CuScSe2 in C2/m, at 300 K by DFT-r2SCAN => force from third-order IFCs as % of that from second-order IFCs at classical thermal displacements 22, 100 × τ_4ph⁻¹/τ_total⁻¹ for heat-carrying modes 10, coherence contribution to lattice thermal conductivity in percent 6
In2AlP3 in I-4m2, at 600 K by DFT-r2SCAN => force from third-order IFCs as % of that from second-order IFCs at classical thermal displacements 23, 100 × τ_4ph⁻¹/τ_total⁻¹ for heat-carrying modes 20, coherence contribution to lattice thermal conductivity in percent 1
Ho2SiO4Se in Pbcm, at 300 K by DFT-r2SCAN => force from third-order IFCs as % of that from second-order IFCs at classical thermal displacements 14, 100 × τ_4ph⁻¹/τ_total⁻¹ for heat-carrying modes 4, coherence contribution to lattice thermal conductivity in percent 10
AgAsGe2Se6 in C2/c, at T = 300 K by r2SCAN+rVV10 => force from third-order IFCs as % of that from second-order IFCs at classical thermal displacements 18, 100 × τ_4ph⁻¹/τ_total⁻¹ for heat-carrying modes 27, coherence contribution to lattice thermal conductivity in percent 39
Al2As6Sr5 in Pbam, at T = 600 K by r2SCAN+rVV10 => force from third-order IFCs as % of that from second-order IFCs at classical thermal displacements 26, 100 × τ_4ph⁻¹/τ_total⁻¹ for heat-carrying modes 10, coherence contribution to lattice thermal conductivity in percent 19
rubidium hexafluoronickelate(IV) (Rb2NiF6) in Fm-3m, at T = 300 K by r2SCAN+U => force from third-order IFCs as % of that from second-order IFCs at classical thermal displacements 19, 100 × τ_4ph⁻¹/τ_total⁻¹ for heat-carrying modes 29, coherence contribution to lattice thermal conductivity in percent 11
LaO6SbTi in P312, at T = 600 K by DFT-r2SCAN => force from third-order IFCs as % of that from second-order IFCs at classical thermal displacements 21, 100 × τ_4ph⁻¹/τ_total⁻¹ for heat-carrying modes 9, coherence contribution to lattice thermal conductivity in percent 17
Ti2Ni2GeSb in I-42d, at 300 K by DFT-r2SCAN => force from third-order IFCs as % of that from second-order IFCs at classical thermal displacements 15, 100 × τ_4ph⁻¹/τ_total⁻¹ for heat-carrying modes 3, coherence contribution to lattice thermal conductivity in percent 3
HoOF in R-3m, at 600 K by DFT-r2SCAN => force from third-order IFCs as % of that from second-order IFCs at classical thermal displacements 21, 100 × τ_4ph⁻¹/τ_total⁻¹ for heat-carrying modes 10, coherence contribution to lattice thermal conductivity in percent 14
CrO6TbTe in P-31c, at T = 300 K by r2SCAN+U => force from third-order IFCs as % of that from second-order IFCs at classical thermal displacements 13, 100 × τ_4ph⁻¹/τ_total⁻¹ for heat-carrying modes 4, coherence contribution to lattice thermal conductivity in percent 3
Ag2InMnS4 in I-4, at T = 300 K by DFT-r2SCAN => force from third-order IFCs as % of that from second-order IFCs at classical thermal displacements 26, 100 × τ_4ph⁻¹/τ_total⁻¹ for heat-carrying modes 34, coherence contribution to lattice thermal conductivity in percent 5
CaCrO7P2 in P-1, at T = 300 K by r2SCAN+U => force from third-order IFCs as % of that from second-order IFCs at classical thermal displacements 14, 100 × τ_4ph⁻¹/τ_total⁻¹ for heat-carrying modes 23, coherence contribution to lattice thermal conductivity in percent 23
InMg2O6Sb in R3, at T = 600 K by DFT-r2SCAN => force from third-order IFCs as % of that from second-order IFCs at classical thermal displacements 20, 100 × τ_4ph⁻¹/τ_total⁻¹ for heat-carrying modes 7, coherence contribution to lattice thermal conductivity in percent 9
B2CaO6Sn in R-3, at T = 600 K by DFT-r2SCAN => force from third-order IFCs as % of that from second-order IFCs at classical thermal displacements 19, 100 × τ_4ph⁻¹/τ_total⁻¹ for heat-carrying modes 9, coherence contribution to lattice thermal conductivity in percent 8
Ba2CaCu3F14 in C2/c, at 300 K by DFT-r2SCAN => force from third-order IFCs as % of that from second-order IFCs at classical thermal displacements 21, 100 × τ_4ph⁻¹/τ_total⁻¹ for heat-carrying modes 12, coherence contribution to lattice thermal conductivity in percent 37
Ni3Mo2O8(TeO3) in C2/m, at 600 K by r2SCAN+U => force from third-order IFCs as % of that from second-order IFCs at classical thermal displacements 20, 100 × τ_4ph⁻¹/τ_total⁻¹ for heat-carrying modes 10, coherence contribution to lattice thermal conductivity in percent 22
AlCu4 in P213, at T = 300 K by DFT-r2SCAN => force from third-order IFCs as % of that from second-order IFCs at classical thermal displacements 19, 100 × τ_4ph⁻¹/τ_total⁻¹ for heat-carrying modes 8, coherence contribution to lattice thermal conductivity in percent 15
brookite titania, at T = 300 K by DFT-r2SCAN => force from third-order IFCs as % of that from second-order IFCs at classical thermal displacements 13, 100 × τ_4ph⁻¹/τ_total⁻¹ for heat-carrying modes 6, coherence contribution to lattice thermal conductivity in percent 18
AuBaO2 in C2/m, at T = 600 K by DFT-r2SCAN => force from third-order IFCs as % of that from second-order IFCs at classical thermal displacements 28, 100 × τ_4ph⁻¹/τ_total⁻¹ for heat-carrying modes 16, coherence contribution to lattice thermal conductivity in percent 14
LiNSr in P42/mmc, at T = 300 K by DFT-r2SCAN => force from third-order IFCs as % of that from second-order IFCs at classical thermal displacements 18, 100 × τ_4ph⁻¹/τ_total⁻¹ for heat-carrying modes 6, coherence contribution to lattice thermal conductivity in percent 3
ClHoO3Se in Pnma, at T = 600 K by DFT-r2SCAN => force from third-order IFCs as % of that from second-order IFCs at classical thermal displacements 22, 100 × τ_4ph⁻¹/τ_total⁻¹ for heat-carrying modes 31, coherence contribution to lattice thermal conductivity in percent 28
MgZnMnO4 in Imma, at 300 K by r2SCAN+U => force from third-order IFCs as % of that from second-order IFCs at classical thermal displacements 15, 100 × τ_4ph⁻¹/τ_total⁻¹ for heat-carrying modes 5, coherence contribution to lattice thermal conductivity in percent 2
BaCoO5Sr2 in I4/mcm, at T = 300 K by r2SCAN+U => force from third-order IFCs as % of that from second-order IFCs at classical thermal displacements 19, 100 × τ_4ph⁻¹/τ_total⁻¹ for heat-carrying modes 13, coherence contribution to lattice thermal conductivity in percent 23
LaAuO2 in Immm, at 300 K by DFT-r2SCAN => force from third-order IFCs as % of that from second-order IFCs at classical thermal displacements 18, 100 × τ_4ph⁻¹/τ_total⁻¹ for heat-carrying modes 9, coherence contribution to lattice thermal conductivity in percent 2
GePdS in Pca21, at T = 600 K by DFT-r2SCAN => force from third-order IFCs as % of that from second-order IFCs at classical thermal displacements 21, 100 × τ_4ph⁻¹/τ_total⁻¹ for heat-carrying modes 6, coherence contribution to lattice thermal conductivity in percent 1
MnO6PtSb in C2/c, at T = 300 K by r2SCAN+U => force from third-order IFCs as % of that from second-order IFCs at classical thermal displacements 14, 100 × τ_4ph⁻¹/τ_total⁻¹ for heat-carrying modes 3, coherence contribution to lattice thermal conductivity in percent 3
FeHfO6Sb in P42nm, at T = 600 K by r2SCAN+U => force from third-order IFCs as % of that from second-order IFCs at classical thermal displacements 19, 100 × τ_4ph⁻¹/τ_total⁻¹ for heat-carrying modes 7, coherence contribution to lattice thermal conductivity in percent 12
Rb2NaRhCl6 in P-3m1, at 300 K by r2SCAN+rVV10 => force from third-order IFCs as % of that from second-order IFCs at classical thermal displacements 23, 100 × τ_4ph⁻¹/τ_total⁻¹ for heat-carrying modes 16, coherence contribution to lattice thermal conductivity in percent 17
Ba2F2Se2Zn in P-4m2, at T = 300 K by DFT-r2SCAN => force from third-order IFCs as % of that from second-order IFCs at classical thermal displacements 22, 100 × τ_4ph⁻¹/τ_total⁻¹ for heat-carrying modes 7, coherence contribution to lattice thermal conductivity in percent 3
InPO4 in I41/amd, at 300 K by DFT-r2SCAN => force from third-order IFCs as % of that from second-order IFCs at classical thermal displacements 12, 100 × τ_4ph⁻¹/τ_total⁻¹ for heat-carrying modes 7, coherence contribution to lattice thermal conductivity in percent 6
AlF6LiPd in P-31c, at T = 600 K by DFT-r2SCAN => force from third-order IFCs as % of that from second-order IFCs at classical thermal displacements 26, 100 × τ_4ph⁻¹/τ_total⁻¹ for heat-carrying modes 11, coherence contribution to lattice thermal conductivity in percent 19
GaMnSe3 in Cmc21, at T = 300 K by r2SCAN+rVV10 => force from third-order IFCs as % of that from second-order IFCs at classical thermal displacements 20, 100 × τ_4ph⁻¹/τ_total⁻¹ for heat-carrying modes 7, coherence contribution to lattice thermal conductivity in percent 2